PBEsol gives the (110) surface of zinc-blende AlAs in F-43m (16.1 Å film) a CBM depth below vacuum of 4.46 eV. In experiments on AlAs (F-43m), the electron affinity is 3.5 eV (approximate value). PET-MAD-S 1.6 (machine-learned potential) predicts that NbFr$_{2}$Br$_{6}$ in Fm$\bar{3}$m, #225 has a formation enthalpy of -1.67 eV/atom. r²SCAN-L gives neutral Al on the Ca site (next to 12 Al, 1 Ca and 3 Y) in Al$_{8}$YCa$_{3}$ in P3m1, #156 (periodic cell with 36 atoms) a DOS near E$_{F}$ (about ±0.4 eV) of 0.526 states/eV per atom. HISS predicts that Al-site Sn (10-fold site) in Al$_{4}$Fe$_{3}$ in C2/m, #12 (Sn doping level: 8.33%) has a DOS near E$_{F}$ (about ±0.4 eV) of 0.192 states/eV per atom, a spin polarisation in the vicinity of the Fermi level of -7.06 %, a net spin magnetic moment per cell of 20.6 μ_B and a highest spin magnetic moment among all atomic sites of 2.758 μ_B. PBEsol predicts that W$_{3}$SeO$_{12}$ in R$\bar{3}$, #148 has a formation enthalpy of -1.72 eV/atom. HSE06+D3(BJ) predicts that a sheet of HfTaSe in P4/nmm (2 layers) has a DOS near E$_{F}$ (about ±0.2 eV) of 0.462 states/eV per atom. HSE06 gives Ta-site Pd in wolframite indium tantalate (site fraction 1/4) a calculated maximum bandgap in the neighbourhood of the Fermi energy of 1.863 eV, a calculated occupied-unoccupied gap of 0.830 eV, a net spin magnetic moment per cell of 1 μ_B and a highest spin magnetic moment among all atomic sites of 0.336 μ_B. optB88-vdW predicts that a (100)-oriented film of NbRb$_{2}$O$_{3}$F (t ≈ 10 Å, outermost Rb atoms replaced with Cs) has a CBM depth below vacuum of 3.44 eV. r2SCAN predicts that a neutral vacancy on the P sublattice in Al$_{4}$P$_{2}$AsSb in Amm2, #38 (periodic cell with 48 atoms) (remark: doubtful: the moment doesn't fit the electron count, so bands are partly filled on this k-mesh) has a net spin magnetic moment per cell of 0.751 μ_B and a highest spin magnetic moment among all atomic sites of 0.096 μ_B. PBEsol predicts that neutral C in an interstitial position in AlY$_{6}$Sb$_{2}$ in P$\bar{6}$2m, #189 (pure-element reservoirs, 27-atom supercell) has a formation energy E$_{f}$ of -0.80 eV. PBEsol gives Se-site Cl (site 4 of 5) in ZnHg$_{3}$CdSe$_{5}$ in Imm2, #44 (site fraction 1/15) an energy of substitution of -0.04 eV. r²SCAN+D3(BJ) gives a free-standing 2D crystal of LaTe$_{2}$S in Cmcm, #63 (2 monolayers) (remark: doubtful) a cleaving energy of 0.63 J/m². r2SCAN gives Na-site Hg in TlNaO$_{2}$ in I4$_{1}$/amd, #141 (site fraction 1/8) a calculated maximum bandgap in the neighbourhood of the Fermi energy of 0.406 eV and a calculated occupied-unoccupied gap of 0.000 eV. r²SCAN0 gives S-site Sn (site 1 of 3) in Cu$_{2}$AgPS$_{4}$ in Pmn2$_{1}$, #31 (site fraction 1/16) a calculated occupied-unoccupied gap of 1.303 eV. DD-r²SCANH predicts that a neutral vacancy on the Zn sublattice (site 2 of 8) in Zn$_{8}$CdMgTe$_{10}$ in P1, #1 (periodic cell with 40 atoms) (remark: doubtful) has a net spin magnetic moment per cell of 0.500 μ_B and a highest spin magnetic moment among all atomic sites of 0.194 μ_B. r2SCAN predicts that the (001) face of AlGa$_{2}$InO$_{6}$ in C2/c, #15 (t$_{film}$ = 10.4 Å) has a CBM depth below vacuum of 4.77 eV.